Calculated properties

crystal; space group; functional; remark; E_form [eV atom⁻¹]
VTa₂P₃; P-6; DFT (PBE); doubtful: it includes the strain energy of another functional's geometry; -0.33